Calculated properties

HSE06 on r2SCAN geometries gives a Ga atom (bonded to 4 O; 3.07 Å from the defect) at an O vacancy holding two H (charge 0; as two H on metals; the missing O was bonded to 1 In, 1 Ga and 2 Zn; nearest metals Ga at 1.8 Å, Zn at 2.0 Å, In at 2.2 Å, Zn at 2.3 Å and In at 3.6 Å) in a-InGaZnO4 (cooling rate 270 K/ps) (remark: such values missed their lab check; a learned potential made the glass; the sign means little, as η is near 1) a quadrupole coupling C_Q of ⁷¹Ga of 13.4 MHz.